Task: estimate the r2SCAN meta-GGA result for rhombohedral Ga<sub>2</sub>In<sub>3</sub>P<sub>3</sub>Sb<sub>2</sub> in R3m.
Answer: heat of formation -0.23 eV atom⁻¹

Q: What does PET-OMat-S+D3(BJ) (machine-learned potential) give for cubic Cs<sub>2</sub>KP in Fm-3m?
A: The heat of formation is -0.11 eV atom⁻¹.